Simulation summary

At the r2SCAN meta-GGA level, 14H-silicon carbide shows an electronic dielectric permittivity ε_el (r2SCAN meta-GGA) of 6.60. When SiC (α) is measured, the electronic permittivity is 6.7 (from n squared).

According to r2SCAN meta-GGA, AgMg2AlTe4 (space group I-4) has an electronic dielectric permittivity ε_el (r2SCAN meta-GGA) of 6.02.

According to r2SCAN meta-GGA, monazite-type strontium chromate has an electronic dielectric permittivity ε_el (r2SCAN meta-GGA) of 3.38.

At the r2SCAN meta-GGA level, Bi2Ti4O11 (space group C2/c) shows an electronic dielectric permittivity ε_el (r2SCAN meta-GGA) of 6.02.

At the r2SCAN meta-GGA level, Bi5KS8 (space group Cm) shows an electronic dielectric permittivity ε_el (r2SCAN meta-GGA) of 9.15.

According to r2SCAN meta-GGA, ordered CaTe0.5S0.5 (space group R3m) has an electronic dielectric permittivity ε_el (r2SCAN meta-GGA) of 3.82.

According to r2SCAN meta-GGA, La2SrSe4 (space group I-42d) has an electronic dielectric permittivity ε_el (r2SCAN meta-GGA) of 7.43.

At the r2SCAN meta-GGA level, BeCd2CaO4 (space group I-42m) shows an electronic dielectric permittivity ε_el (r2SCAN meta-GGA) of 4.10.

According to r2SCAN meta-GGA, Ba2TiOF6 (space group Cc) has an electronic dielectric permittivity ε_el (r2SCAN meta-GGA) of 2.74.

At the r2SCAN meta-GGA level, BaHfB2O6 (space group R-3) shows an electronic dielectric permittivity ε_el (r2SCAN meta-GGA) of 3.19.

According to r2SCAN meta-GGA, ScAl7N8 (space group Cm) has an electronic dielectric permittivity ε_el (r2SCAN meta-GGA) of 4.52.

According to r2SCAN meta-GGA, ordered CaTe0.75S0.25 (space group R3m) has an electronic dielectric permittivity ε_el (r2SCAN meta-GGA) of 3.90.

According to r2SCAN meta-GGA, zinc-blende ZnTe has an electronic dielectric permittivity ε_el (r2SCAN meta-GGA) of 7.88. In the lab, ZnTe (F-43m) shows an electronic permittivity of 7.28 (300 K).

According to r2SCAN meta-GGA, Bi2Si3O9 (space group P63/m) has an electronic dielectric permittivity ε_el (r2SCAN meta-GGA) of 3.39.

At the r2SCAN meta-GGA level, Mg3Sr2H10 (space group C2/m) shows an electronic dielectric permittivity ε_el (r2SCAN meta-GGA) of 3.97.

At the r2SCAN meta-GGA level, ZnAg2GeTe4 (space group I-4) shows an electronic dielectric permittivity ε_el (r2SCAN meta-GGA) of 11.82.

According to r2SCAN meta-GGA, CdAg2SiTeS3 (space group Cm) has an electronic dielectric permittivity ε_el (r2SCAN meta-GGA) of 6.75.

At the r2SCAN meta-GGA level, Mg2HgCdSe4 (space group I-42m) shows an electronic dielectric permittivity ε_el (r2SCAN meta-GGA) of 5.85.

According to r2SCAN meta-GGA, ZnCuKTe2 (space group I-4m2) has an electronic dielectric permittivity ε_el (r2SCAN meta-GGA) of 6.67.

At the r2SCAN meta-GGA level, BiZn2O6P (space group Pnma) shows an electronic dielectric permittivity ε_el (r2SCAN meta-GGA) of 3.81.

At the r2SCAN meta-GGA level, α-hexacelsian (barium aluminosilicate) shows an electronic dielectric permittivity ε_el (r2SCAN meta-GGA) of 2.49.

At the r2SCAN meta-GGA level, In2Zn3Te6 (space group C2) shows an electronic dielectric permittivity ε_el (r2SCAN meta-GGA) of 8.42.

At the r2SCAN meta-GGA level, SnSr4N4 (space group C2/c) shows an electronic dielectric permittivity ε_el (r2SCAN meta-GGA) of 5.83.

According to r2SCAN meta-GGA, SrC4O4 (space group I4/mcm) has an electronic dielectric permittivity ε_el (r2SCAN meta-GGA) of 3.16.